Simulation summary

Formula & Symmetry & Method & Electronic density of states near the Fermi level (within about 0.4 eV) [states/eV per atom] \\
\hline
cubic ZrTa3C4 & Pm-3m & PW91 & 0.306 \\